Simulation summary

Zn₂SSe in I4̄2d, biaxial ε∥ = +0.5%, (110) plane by r²SCAN-L => energy relative to the unstrained structure 0.399 meV per atom, average in-plane stress (tensile positive) 0.683 GPa